compound & space group & system & method & remark & result \\
\hline
clean MgO(100) & - & C atom (bonded to 2 O, and to O of the surface) of intact adsorbed CO2, surface concentration Γ = 0.71 nm⁻² & PBEsol ΔSCF on r2SCAN+rVV10 geometries & not checked against measurements; less sure, as electrons probably drifted into a level that the hole pulls down & core-level C 1s binding-energy shift (relative to C bonded to 2 O in gaseous CO2) -3.72 eV \\
hydroxylated α-Al2O3(0001), with 15.3 bridging OH per nm² & - & C atom (in C6H16HfN2; bonded to 3 H and N; one of 2 alike) of the adsorbed product of the step O-H* + O-Hf(NEtMe)3* → (O)2Hf(NEtMe)2* + HNEtMe (earlier: Hf(NEtMe)4 binds at O-H and loses NEtMe as HNEtMe), coverage 0.73 per nm² & PBEsol ΔSCF on r2SCAN+rVV10 geometries & not checked against measurements; the product may have lower forms & core-level C 1s binding-energy shift (relative to C bonded to 3 H and N in gaseous Hf(NEtMe)4) -1.09 eV \\
bare, distorted (100) surface of cubic TaN & - & C atom (in C3H10NSi; bonded to 3 H and Si, and to Ta of the surface) of reacted SiMe3(NHSiMe3) (split into C3H10NSi (on Ta) and C3H9Si (on Ta)), surface concentration Γ = 0.65 nm⁻² & RPBE ΔSCF on r2SCAN+rVV10 geometries & not checked against measurements; the thin slab distorts; the surface is metastable, as it has a lower form; the slab is probably too thin, so it may be 0.4 eV off; other products may be lower & core-level C 1s binding-energy shift (relative to C bonded to 3 H and Si in gaseous SiMe3(NHSiMe3), after adding the adsorbate-free surface's work function) -1.58 eV \\
SiO$_{2}$ on the {0001} faces of 4H-SiC (structural model 4) & - & C atom (bonded to 1 H at 1.09 Å and 3 Si at 1.86 to 1.88 Å; 0.8 Å into the 4H-SiC from the interface at the C face (000-1) of 4H-SiC) in a stack & HSE06 ΔSCF & atoms' shifts narrowly missed their lab check; one small model of the interface & core-level C 1s binding-energy shift (relative to the mean line inside the 4H-SiC) 0.25 eV \\
dried non-crystalline SiO$_{2}$ with strained, surface-exposed Si and free OH at an areal density of 1.4 nm⁻² & - & C atom (in C2H4; bonded to 2 H and C, and to Si of the surface) of reacted C2H4 (inserted into a surface Si-O bond), surface concentration Γ = 0.69 nm⁻² & HSE06 ΔSCF on r2SCAN+rVV10 geometries & not checked against measurements; one small patch, and a learned potential made the glass; the surface is metastable, as it has a lower form; other products may be lower & core-level C 1s binding-energy shift (relative to C bonded to 2 H and C in gaseous C2H4) -0.39 eV \\
bare (0001)-oriented ruthenium surface & - & C atom (bonded to 3 H and C) of intact adsorbed MeCHO, surface concentration Γ = 0.99 nm⁻² & r2SCAN ΔSCF on r2SCAN+rVV10 geometries & not checked against measurements; at best metastable, as a reacted form is lower & core-level C 1s binding-energy shift (relative to C bonded to 3 H and C in gaseous MeCHO, after adding the adsorbate-free surface's work function) -1.89 eV; initial-state part of the C 1s shift (relative to C bonded to 3 H and C in gaseous MeCHO, after adding the adsorbate-free surface's work function) 0.69 eV; final-state (screening) part of the C 1s shift (relative to C bonded to 3 H and C in gaseous MeCHO, after adding the adsorbate-free surface's work function) -2.58 eV \\
clean TiN(100) & - & C atom (bonded to N and 2 C; 3.3 Å above the adsorbate-free surface's top heavy atom) of intact adsorbed benzotriazole, surface concentration Γ = 0.86 nm⁻² & r2SCAN ΔSCF on r2SCAN+rVV10 geometries & not checked against measurements & core-level C 1s binding-energy shift (relative to C bonded to N and 2 C in gaseous benzotriazole, 1.38, 1.40 and 1.41 Å from its heavy neighbours, after adding the adsorbate-free surface's work function) -2.41 eV; initial-state part of the C 1s shift (relative to C bonded to N and 2 C in gaseous benzotriazole, 1.38, 1.40 and 1.41 Å from its heavy neighbours, after adding the adsorbate-free surface's work function) 0.10 eV; final-state (screening) part of the C 1s shift (relative to C bonded to N and 2 C in gaseous benzotriazole, 1.38, 1.40 and 1.41 Å from its heavy neighbours, after adding the adsorbate-free surface's work function) -2.51 eV \\
clean (010)-oriented NiSi surface (Pnma convention, b shorter than a and c) & - & C atom (bonded to H and 2 C; one of 4 alike) of intact adsorbed benzotriazole, surface concentration Γ = 0.89 nm⁻² & RPBE ΔSCF on r2SCAN+rVV10 geometries & not checked against measurements; the thin slab distorts; the surface is metastable, as it has a lower form & core-level C 1s binding-energy shift (relative to C bonded to H and 2 C in gaseous benzotriazole, 1.38 and 1.41 Å from its heavy neighbours, after adding the adsorbate-free surface's work function) -1.35 eV \\
bare Si(100) slab with p(2×2) dimer buckling & - & C atom (bonded to H and 2 C; one of 2 alike) of intact adsorbed benzotriazole, surface concentration Γ = 0.85 nm⁻² & PBEsol ΔSCF on r2SCAN+rVV10 geometries & not checked against measurements; less sure, as electrons probably drifted into a level that the hole pulls down & core-level C 1s binding-energy shift (relative to C bonded to H and 2 C in gaseous benzotriazole, 1.38 and 1.39 Å from its heavy neighbours) -0.73 eV \\
clean RuAl(110) & - & C atom (in C6H18N3Sn; bonded to 3 H and N; C-N 1.47 Å) of reacted Sn(NMe2)4 (split into C6H18N3Sn (on Al and Ru) and C2H6N (on Al and Ru)), surface concentration Γ = 1.00 nm⁻² & RPBE ΔSCF on r2SCAN+rVV10 geometries & not checked against measurements; other products may be lower & core-level C 1s binding-energy shift (relative to C bonded to 3 H and N in gaseous Sn(NMe2)4, after adding the adsorbate-free surface's work function) -1.16 eV \\
monoclinic ZrO2 & P21/c & C on O's site next to Si on Zr's site, charge -2, on the O site with 4 Zr at 2.15 to 2.27 Å, atom: C with 1 Si at 1.81 Å and 3 Zr at 2.24 to 2.25 Å, part of the defect & HSE06 ΔSCF on r2SCAN geometries & such values missed their lab check & core-level C 1s binding-energy shift (relative to interstitial C at charge +4) -11.95 eV \\
bare (0001)-oriented cobalt surface & - & C atom (in C4H4S; bonded to H and 2 C, and to Co of the surface; C-C 1.43 to 1.45 Å, C-surface Co 2.30 Å) of reacted thiophene (rearranged), surface concentration Γ = 1.19 nm⁻² & PBEsol ΔSCF on r2SCAN+rVV10 geometries & not checked against measurements; other products may be lower & core-level C 1s binding-energy shift (relative to C bonded to H and 2 C in gaseous thiophene, after adding the adsorbate-free surface's work function) -0.76 eV \\
bare (110)-oriented molybdenum surface & - & C atom (in C8H24N4Ta; bonded to 3 H and N; one of 8 alike) of reacted Ta(NMe2)5 (split into C8H24N4Ta (on Mo) and C2H6N (on Mo)), surface concentration Γ = 0.89 nm⁻² & PBEsol ΔSCF on r2SCAN+rVV10 geometries & not checked against measurements; other products may be lower; the hole is probably overscreened in this small cell; a charge-transfer final state, so the main line may lie higher & core-level C 1s binding-energy shift (relative to C bonded to 3 H and N in gaseous Ta(NMe2)5, after adding the adsorbate-free surface's work function) -0.11 eV \\
non-crystalline Si$_{3}$N$_{4}$ functionalized with NH$_{2}$ at 4.3 groups/nm² and NH at 4.3 groups/nm² & - & C atom (bonded to H, N and C; one of 2 alike) of intact adsorbed pyridine, surface concentration Γ = 0.86 nm⁻² & HSE06 ΔSCF on r2SCAN+rVV10 geometries & not checked against measurements; one small patch, and a learned potential made the glass; the surface is metastable, as it has a lower form; less sure, as electrons probably drifted into a level that the hole pulls down & core-level C 1s binding-energy shift (relative to C bonded to H, N and C in gaseous pyridine) -1.09 eV \\
bare (110)-oriented tungsten surface & - & C atom (bonded to H and 2 C, and to 2 W of the surface; C-C 1.46 to 1.47 Å, C-surface W 2.43 to 2.45 Å; one of 2 alike) of intact adsorbed PhSH, surface concentration Γ = 0.88 nm⁻² & PBEsol ΔSCF on r2SCAN+rVV10 geometries & not checked against measurements; at best metastable, as a reacted form is lower & core-level C 1s binding-energy shift (relative to C bonded to H and 2 C in gaseous PhSH, 1.39 and 1.40 Å from its heavy neighbours, after adding the adsorbate-free surface's work function) -0.56 eV \\
C & Fd-3m & interstitial C next to interstitial H, charge -1, atom: C with 3 C at 1.31 to 1.41 Å, bonded to the defect's own C & HSE06 ΔSCF on r2SCAN geometries & such values missed their lab check & core-level C 1s binding-energy shift (relative to the perfect crystal) -6.44 eV \\
aminated m-HfO$_{2}$(001) surface with bridging NH$_{2}$ and bridging OH coverages of 3.8 and 3.8 nm⁻², respectively & - & C atom (bonded to 3 H and C) of intact adsorbed acetic acid, surface concentration Γ = 0.95 nm⁻² & r2SCAN ΔSCF on r2SCAN+rVV10 geometries & not checked against measurements; the surface is metastable, as it has a lower form; at best metastable, as a reacted form is lower; a bond of the surface opens & core-level C 1s binding-energy shift (relative to C bonded to 3 H and C in gaseous AcOH) -1.86 eV; initial-state part of the C 1s shift (relative to C bonded to 3 H and C in gaseous AcOH) -0.46 eV; final-state (screening) part of the C 1s shift (relative to C bonded to 3 H and C in gaseous AcOH) -1.40 eV \\
bare (111)-oriented copper surface & - & C atom (in C4H13AlN; bonded to 3 H and N; one of 2 alike) of reacted AlH3(NEtMe2) (split into C4H13AlN (on Cu) and H (on Cu)), surface concentration Γ = 1.14 nm⁻² & RPBE ΔSCF on r2SCAN+rVV10 geometries & not checked against measurements; other products may be lower; the hole is probably overscreened in this small cell & core-level C 1s binding-energy shift (relative to C bonded to 3 H and N in gaseous AlH3(NEtMe2), after adding the adsorbate-free surface's work function) -0.64 eV \\
clean AlN(10$\bar{1}$0) & - & C atom (in CH3; bonded to 3 H, and to Al of the surface; one of 2 alike) of reacted InMe3 (split into CH3In (on N) and 2 × CH3 (on Al)), surface concentration Γ = 1.08 nm⁻² & PBEsol ΔSCF on r2SCAN+rVV10 geometries & not checked against measurements; other products may be lower & core-level C 1s binding-energy shift (relative to C bonded to 3 H and In in gaseous InMe3) -1.20 eV \\
Ir(111) slab with a p(2×2) array of O adatoms in threefold fcc positions (¼ monolayer) & - & C atom (bonded to 3 C and Ir) of intact adsorbed (1,3-cyclohexadiene)(methylcyclopentadienyl)iridium, surface concentration Γ = 0.98 nm⁻² & r2SCAN ΔSCF on r2SCAN+rVV10 geometries & not checked against measurements & core-level C 1s binding-energy shift (relative to C bonded to 3 C and Ir in gaseous Ir(MeCp)(chd), after adding the adsorbate-free surface's work function) 0.63 eV; initial-state part of the C 1s shift (relative to C bonded to 3 C and Ir in gaseous Ir(MeCp)(chd), after adding the adsorbate-free surface's work function) 2.29 eV; final-state (screening) part of the C 1s shift (relative to C bonded to 3 C and Ir in gaseous Ir(MeCp)(chd), after adding the adsorbate-free surface's work function) -1.66 eV \\
clean amorphous InGaZnO$_{4}$ surface & - & C atom (bonded to 3 H and Al, and to In of the surface) of intact adsorbed AlMe3, surface concentration Γ = 0.86 nm⁻² & r2SCAN ΔSCF on r2SCAN+rVV10 geometries & not checked against measurements; one small patch, and a learned potential made the glass; at best metastable, as a reacted form is lower & core-level C 1s binding-energy shift (relative to C bonded to 3 H and Al in gaseous AlMe3) 0.11 eV; initial-state part of the C 1s shift (relative to C bonded to 3 H and Al in gaseous AlMe3) 1.54 eV; final-state (screening) part of the C 1s shift (relative to C bonded to 3 H and Al in gaseous AlMe3) -1.43 eV \\
bare (111)-oriented rhodium surface & - & C atom (in CO; bonded to O, and to 3 Rh of the surface) of the adsorbed product of the step CoCp(CO)2 → Co(C5H5)(CO)* + CO*, surface concentration Γ = 1.01 nm⁻² & RPBE ΔSCF on r2SCAN+rVV10 geometries & not checked against measurements; the product may have lower forms & core-level C 1s binding-energy shift (relative to C bonded to O and Co in gaseous CoCp(CO)2, after adding the adsorbate-free surface's work function) -2.34 eV \\
CoSi$_{2}$(111) (bare, Si-Co-Si termination) & - & C atom (in C4H12NSi; bonded to 2 H, N and C; one of 2 alike) of reacted SiH3(NEt2) (split into C4H12NSi (on Co and Si) and H (on Co and Si)), surface concentration Γ = 0.91 nm⁻² & PBEsol ΔSCF on r2SCAN+rVV10 geometries & not checked against measurements; other products may be lower & core-level C 1s binding-energy shift (relative to C bonded to 2 H, N and C in gaseous SiH3(NEt2), after adding the adsorbate-free surface's work function) -0.60 eV \\